Q: What does r2SCAN+rVV10 give for single Ta atom on free-standing ML 1T-HfS2 with a top-bottom S vacancy pair at the shortest possible separation (at the transition state for crossing the sheet) (remark: the spin state depends on the k-mesh)?
A: The Hirshfeld spin moment of Ta is 0.11 μ_B and the total spin moment of the cell is 1 μ_B.

Task: estimate the r2SCAN+rVV10 result for single Ta atom on freestanding pristine monolayer 1T-PtSe2 (where the adatom comes to rest) (remark: the spin state depends on the k-mesh).
Answer: Hirshfeld spin moment of Ta 0.16 μ_B and total spin moment of the cell 1 μ_B